Calculated properties

orthorhombic copper(II) metasilicate (No. 51) (+1% isotropic strain within the (001) plane) was studied in PBEsol+SOC (remark: not the ground state), where its net moment equals 0.20 μB/atom.
trigonal Al6 As1 P2 Sb3 (No. 156) was studied in HSE06, where its theoretical smallest direct gap equals 1.085 eV and its hole mass (harmonic mean over directions) equals 0.292 m_e.
Within HSE06, BeMg4Se3Te2 (Imm2) (remark: doubtful) is found to have a hole mass (harmonic mean over directions) of 0.760 m_e.
Within vdW-DF3-opt1, trigonal Au1 Co1 Cu1 Sn1 (No. 156) (pressurized to 10 GPa) is found to have a volume of 15.6 Å³/atom.
Within HISS, hexagonal As1 Cu1 La1 (No. 194) is found to have a lowest optical phonon at the zone centre (negative if imaginary) of 96.99 cm⁻¹.
Within TASK, orthorhombic Au1 Cl3 Rb4 (No. 65) is found to have a mean electron mass of 1.03 m_e.
Within PET-OMAD-S (machine-learned potential), W3Ru (Pm-3n) is found to have an energy of formation of 0.08 eV/atom.
Ti3Mo2WB6 (C2) was studied in MACE-MPA-0 (machine-learned potential), where its bulk modulus equals 298 GPa.